Within r2SCAN+SOC, a neutral W antisite on the Cu site (WCu) (site 1 of 2) in Cu4Pd5W in #123 (40 atoms/cell) is found to have an average DOS within approximately ±0.4 eV of the Fermi level of 0.590 states/eV per atom. Cr at the Mn position (Cr_Mn) in a sheet of Mn3VTe8 (1/9 substitution) was studied in r2SCAN+rVV10 (remark: doubtful), where its cell spin magnetic moment equals 30.8 μB. The (101) surface of AgCu5Zn4 in P4/mmm (5.7 Å film) was studied in r2SCAN, where its WF equals 4.25 eV. The (110) surface of Ca2Ta2O7 in C2/m (5.4 Å film) was studied in HSE06, where its average nearest-neighbour interatomic distance equals 1.922 Å, its distance between the top and bottom atomic planes of the slab equals 4.524 Å and its shortest interatomic distance equals 1.827 Å. Within r2SCAN, TlYSeTe in #187 is found to have a calculated minimum direct band gap of 2.165 eV. Within PBEsol, Si substituting for In in Sc6In2O in Fm-3m (1 in 8) is found to have an average DOS within approximately ±0.4 eV of the Fermi level of 1.009 states/eV per atom. Within r2SCAN, In substituting for Sn in Ca4Sn3GeN8 in R-3m (1 in 6) is found to have an a-axis length of 6.544 Å, a lattice parameter c of 16.44 Å, a mean dopant–neighbour distance over the 6 closest atoms of 2.290 Å and a change in cell volume per atom of 0.514 %. Neutral Li at an interstitial site (Li_i) in As2SSe2 in #166 (35 atoms/cell) was studied in r2SCAN+D3(BJ), where its largest host-atom relaxation distance equals 0.220 Å. YSi2TaO8 in #119 was studied in MACE-MPA-0 (machine-learned potential), where its bulk elastic modulus equals 194 GPa. Sn at the Pt position (SnPt) in PtSbTe in #198 (1/8 substitution) was studied in HSE06, where its average DOS within approximately ±0.4 eV of the Fermi level equals 0.351 states/eV per atom. Within MACE-MPA-0 (machine-learned potential), a neutral Ni monovacancy (v_Ni) (site 1 of 3) in Ni7V in #187 (supercell size: 24 atoms, chemical potential limit: Ni-rich) is found to have a formation energy of 1.59 eV. Within r2SCAN+D4, a neutral Al monovacancy (VAl) (site 2 of 5) in Al5In3PAs7 in #6 (32-atom simulation cell, with respect to the elemental phases) is found to have a formation energy of 4.33 eV. Within HSE03, the (100) surface of Mn2Zr2CGe2 in I4/mmm (3.8 Å film) is found to have a magnetic moment per atom of 1.23 μB per atom. Al3PdRh2Hf3 in #157 was studied in r2SCAN, where its average DOS within approximately ±0.4 eV of the Fermi level equals 0.440 states/eV per atom. A neutral Y monovacancy (VY) in YLa2Mg in #12 (32 atoms/cell) was studied in r2SCAN, where its average displacement of first-nearest-neighbor atoms away from the defect site equals -0.028 Å and its largest host-atom relaxation distance equals 0.300 Å. MnCuSn2S6 in Pm was studied in rev-vdW-DF2, where its calculated band gap Eg equals 0.00 eV. Within HSE06, the (1 1 0) surface of SnPdBa in #198 (10.0 Å thick) is found to have a WF of 2.63 eV. Within TPSSh, AlLiKCsH6 in #216 is found to have a V/N of 13.2 Å^3/atom. Within BEEF-vdW, NiSiO3 in C2/c is found to have a hole conductivity effective mass (directional harmonic mean) of 2.322 m_0 and a maximum spin magnetic moment on a single atom of 1.634 μB. Within MS-PBEl, In2Pt in #225 is found to have an average DOS within approximately ±0.4 eV of the Fermi level of 0.415 states/eV per atom. Au at the Si position (AuSi) in 2H-SiC in #186 (4.17% Au-doped) was studied in r2SCAN, where its a-axis length equals 3.093 Å, its lattice parameter c equals 5.085 Å, its mean dopant–neighbour distance over the 4 closest atoms equals 2.138 Å and its change in cell volume per atom equals 1.919 %. Within PBEsol, MgAg2GeS4 in I-4 is found to have a V/N of 21.8 Å^3/atom. Within PBEsol, Rh substituting for Ti in Ti3Al in P63/mmc (1 in 18) is found to have an a-axis length of 5.660 Å, a lattice parameter c of 4.585 Å, a mean dopant–neighbour distance over the 12 closest atoms of 2.804 Å and a change in cell volume per atom of -1.188 %. Within PBEsol, the (1 0 0) surface of Y2Sb in #139 (8.7 Å thick) is found to have a WF of 3.25 eV. Within GFN1-xTB (tight binding), SiGe17C2 in Cm (middle pair) (remark: doubtful: it includes the strain energy of another functional's geometry) is found to have a defect–defect interaction energy (negative if attractive) of -1.116 eV. Within PBEsol, a neutral Mg vacancy (next to 2 Ga and 10 Mg) in Mg14CrGa in P-6m2 (32-atom cell) (remark: doubtful) is found to have a cell spin magnetic moment of 7.539 μB. Within r2SCAN, Ga3Co4Fe in #123 is found to have an average DOS within approximately ±0.4 eV of the Fermi level of 0.376 states/eV per atom and a maximum spin magnetic moment on a single atom of 3.057 μB. Within PBEsol, TiV2O5 in #63 (remark: without LO-TO splitting) is found to have a top zone-centre optical mode of 644 cm⁻¹. Neutral interstitial Te (Te_i) in PtTe2 in #205 (supercell size: 24 atoms, chemical potential limit: Pt-rich) was studied in PBEsol (remark: doubtful), where its formation energy equals 4.28 eV. Al2Y in #141 was studied in r2SCAN, where its V/N equals 20.2 Å^3/atom. The (1 0 1) surface of RuNb8 in #139 (9.2 Å thick) was studied in HSE06, where its calculated band gap Eg equals 0.00 eV. AgAuSn8 in P2/c was studied in r2SCAN, where its average distance between Ag and its 8 nearest neighbours equals 2.914 Å.